Computed values

alpha-Al2O3, Hg at the Al position (HgAl), charge +2, spin 1/2, about C1 symmetry by DFT-HSE06 -> net spin magnetization summed over all Al sites -0.01 electrons, net spin magnetization summed over all Hg sites 0.17 electrons, net spin magnetization summed over all O sites 0.84 electrons
a-In-Ga-O (cation ratio In:Ga = 2:1), O atom (neighbours Ga at 1.87 Å (which has 4 O), Ga at 1.91 Å (4 O), In at 2.33 Å (6 O), In at 2.37 Å (7 O); 3.96 Å from the defect) at an O vacancy (charge 0; the missing O was bonded to 3 In and 1 Ga; nearest metals In at 2.0 Å, In at 2.1 Å, In at 2.1 Å, Ga at 2.3 Å and Ga at 4.0 Å), 1 eV broadening, energy scale calibrated to ZnO's measured peak by LAK with a full core hole on r2SCAN geometries (remark: not checked against measurements; a learned potential made the glass; it may ionize in a larger cell) -> O K-edge absorption cross section at the 1st of 4 peaks 1.03 Mb, oxygen K-edge photoabsorption cross section at peak 2 of 4 1.09 Mb, absolute height of the 3rd of 4 oxygen K-edge absorption peaks 0.50 Mb, σ_peak (O K-edge, peak 4 of 4) 0.45 Mb
C at the Ir(111)/TaN(0001) coincidence interface with N-terminated WC-type TaN, one solute atom per 1.02 nm², matched at 16:13 surface cells, rotated by 13.9°, TaN strained by 2.7% and 2.7% by DFT-r2SCAN (remark: this method missed its lab check; an idealized interface, with no sites tried inside the TaN; the fracture surfaces are metastable) -> free-surface minus interface segregation energy per solute atom (Rice-Wang, negative = embrittling), with the solute on the TaN fracture surface 0.73 eV, shift in the work of separation per unit interface area due to segregation, for cleavage leaving the solute on TaN 0.11 J/m²
wurtzite Zn0.67Mg0.33O(0001) sandwiched between short-circuited N-terminated MoN(0001) electrodes, 8 cation planes thick, ordered alloy with zigzag chains of the rarer cation, NiAs-type MoN strained to fit the film, abrupt single-domain model by RPBE on r2SCAN+rVV10 geometries (remark: the same calculation in HSE06 missed its lab check; an electrode reconstructed; carriers spilled into the film in r2SCAN+rVV10, so barriers and fields reflect a pinned band edge, not the interface) -> electron Schottky barrier height with polarization pointing away from the interface 1.92 eV, electron SBH at the interface on the head side of the polarization vector 1.43 eV, depth of the valence-band maximum below the electrode Fermi level (P away from the interface) -0.07 eV, hole barrier Φh at the interface with positive bound polarization charge 0.42 eV
amorphous mixed oxide of indium, gallium and zinc in the atomic proportions 2:1:3, Ga atom (bonded to 5 O; to 4 O without the defect; 2.48 Å from the defect) at interstitial H (charge -1; as a hydroxyl; nearest metals Zn at 2.4 Å, Ga at 2.5 Å, Ga at 2.5 Å, Ga at 2.6 Å and Zn at 3.3 Å) by DFT-r2SCAN (remark: not checked against measurements; a learned potential made the glass; metals trap two of the electrons, and in HSE06 such forms are almost never as stable as charge +1; includes a lasting rearrangement of the glass; without the cell's charged background, about 0.2 eV higher per unit of positive charge; with the core hole its sign may differ) -> Ga 1s binding energy shift in the initial-state approximation, relative to the Ga mean in the pristine film -0.10 eV, initial-state ΔBE(Ga 1s) vs. the same atom without the defect -0.30 eV
hydroxylated h-La2O3(0001) with 10.0 OH nm⁻², O atom (in C6H17HfN2O; bonded to H and Hf, and to La of the surface; accepting an H bond from O) of the adsorbed product of the step O-Hf(NEtMe)3* + H2O → O-Hf(NEtMe)2(OH)* + HNEtMe (earlier: Hf(NEtMe)4 binds at O-H and loses NEtMe as HNEtMe), coverage 0.83 per nm² by r2SCAN ΔSCF on r2SCAN+rVV10 geometries (remark: not checked against measurements; one of several forms of this termination; the surface is metastable, as it has a lower form; the product may have lower forms; a little less sure, as it converged slowly) -> oxygen 1s core-electron binding energy shift (ΔCEBE) from O bonded to 2 H in gaseous H2O -5.01 eV, final-state term of ΔBE(O 1s) vs. gas-phase H2O (reference O bonded to 2 H) -3.19 eV
a-In-Zn-O (cation ratio In:Zn = 2:1), In atom (neighbours O at 2.06, 2.07, 2.14, 2.19 and 2.23 Å; nearest metal Zn at 3.04 Å; 2.48 Å from the defect) at an O vacancy (charge +2; the missing O was bonded to 3 In; nearest metals In at 2.0 Å, In at 2.5 Å, In at 3.4 Å, In at 3.5 Å and In at 3.7 Å) by HSE06 ΔSCF on r2SCAN geometries (remark: not checked against measurements; a learned potential made the glass; without the cell's charged background, about 0.2 eV higher per unit of positive charge) -> In 3d XPS binding energy shift vs. the mean over In atoms in the defect-free film 0.14 eV
ordered Hf0.5Zr0.5O2 [Pc, No. 7], H–Y complex (H_{i}–Y_{Hf}), polar orthorhombic phase, Hf and Zr in alternate (001) planes, charge -1, spin 1/2, about C1 symmetry, nucleus: Hf with 7 O at 2.06 to 2.20 Å, 3.38 Å from the atom with the most spin by PBEsol on HSE06 geometries (remark: hardly checked against measurements for such a metal; this charge is never the stable one; the isotropic part lacks core polarization) -> isotropic component of the ¹⁷⁷Hf hyperfine tensor -3.97 MHz, axial part (A∥ − A_iso)/2 of the ¹⁷⁷Hf hyperfine tensor 1.89 MHz